Calculated properties

With SCAN, we obtain for NaZnIrH₆ (F4̄3m) (remark: doubtful) an average electron effective mass of 0.67 m₀.

Experiment gives AlSb (cubic, F-43m) a formation enthalpy of -50.2 kJ/mol (298 K). Calculations on AlSb (P6₃/mmc) with hybrid DFT (HSE06) (remark: doubtful: it includes the strain energy of another functional's geometry) yield an E_f of -0.02 eV atom⁻¹.

With mBEEF, we obtain for LiTaOsPb (F4̄3m) an average electron effective mass of 0.45 m₀.

Calculations on Y2AlN3 (Immm) (+2.4% biaxial strain in the (010) plane) with DFT (PBEsol) yield a softest optical mode frequency at q = 0 (negative if unstable) of -258.8 cm-1.